Calculated properties

triclinic C28H22Cl2N4O8Re2 [P-1, #2]
functional: r2SCAN+rVV10 shifted to the HSE06 gap
n(0): 1.88
electronic contribution to the dielectric constant: 3.55
refractive index at 589 nm: 1.97
long-wavelength Δn: 0.175
589 nm birefringence: 0.247
Abbe number: 11